Simulation summary

O_i in a-InGaZnO4, site forming a peroxide in charge state 0, one O bonded to two Ga (1.91 and 2.08 Å), the other to Zn (2.00 Å) and In (2.17 Å)
functional: DD-PBE0
remark: a learned potential made the glass; not checked against measurements, and a related check on crystals missed; one site in one model; includes a lasting rearrangement of the glass
trap depth E_c − E_t (0/2-): 1.43 eV
trap level E_t − E_v (0/2-): 1.91 eV

self-trapped holes (a peroxide at charge +2) in amorphous In-Ga oxide (In:Ga = 1:1), on atoms within a few Å of an O site at the top of the valence band, originally bonded to Ga at 1.85 Å, In at 2.06 Å, In at 2.16 Å
functional: DD-PBE0
remark: a learned potential made the glass; not checked against measurements, and a related check on crystals missed; one site in one model
trap depth E_c − E_t (2+/0): 2.07 eV
trap level E_t − E_v (2+/0): 1.64 eV

interstitial O in amorphous In-Ga-Zn-O with an In:Ga:Zn atomic ratio of 10:1:1, O_a–O_b peroxo species when q = 0, r(O_a–In) = 2.23, 2.25 Å, r(O_b–Zn) = 1.97 Å, r(O_b–In) = 2.26, 2.41 Å
functional: HSE06 (relaxed in HSE06)
remark: a learned potential made the glass; not checked against measurements, and a related check on crystals missed; one site in one model
trap depth E_c − E_t (0/-): 0.19 eV
trap depth E_c − E_t (-/2-): 0.65 eV
trap level E_t − E_v (0/2-): 1.73 eV
trap level E_t − E_v (0/-): 1.96 eV
trap level E_t − E_v (-/2-): 1.50 eV

self-trapped holes (a peroxide at charge +2) in amorphous In-Ga-Zn oxide (In:Ga:Zn = 2:1:2), on atoms within a few Å of an O site at the top of the valence band, originally bonded to In at 2.06 Å, In at 2.08 Å, Zn at 2.09 Å, Zn at 2.20 Å
functional: r2SCAN
remark: a learned potential made the glass; not checked against measurements, and a related check on crystals missed; one site in one model; the holes would rather be in the valence band
trap depth E_c − E_t (2+/0): 1.42 eV
trap level E_t − E_v (2+/0): -0.26 eV